Crystal, Space group, System, Method, Surface energy [J/m²]
Sc6Sb3AsSe2, "C2/m, no. 12", "(010) surface plane, 17.7 Å film", PET-OMat-S (machine-learned potential), 0.83
Cu2CaAs2, "P4/nmm, no. 129", "(100) surface plane, 8.2 Å film", PBEsol, 0.89
CuAg4La5, "P4/mmm, no. 123", "(110) surface plane, 7.8 Å film", PBEsol, 0.90
Zn3BeSe4, "R3m, no. 160", "(11-20) surface plane, 7.8 Å film", PET-OMat-S (machine-learned potential), 0.27